When CdCa3S4 [Pmmm, No. 47] is calculated with HSE06, the crystallographic density Dx is 3.330 g/cm³, the average distance from each atom to its closest neighbor is 2.796 angstrom, the length of lattice vector a is 3.998 angstrom, the b lattice parameter is 5.662 angstrom, the cell length c is 7.949 angstrom and the average of the 6 shortest interatomic distances from the S site is 2.823 angstrom.
When InRhU [P-62m, No. 189] is calculated with r2SCAN, the magnetic moment is 0.76 μ_B/atom.
When HgAg2Sc3 [P4/mmm, No. 123] is calculated with BEEF-vdW, the V/N is 21.2 A^3/atom.
We ran SevenNet-0 (machine-learned potential) on B7N5P2 [R3m, No. 160] (ε_biax = -0.75% in the (11-20) plane) and found that its V/N is 7.4 A^3/atom.